DFT results

compound & system & method & nearest-neighbor Sb–S distance [Å] \\
\hline
single Sb atom on suspended single-layer 1H-NbS$_{2}$ with one V_S in the top face & where it lands from above & rev-vdW-DF2 & 2.65 \\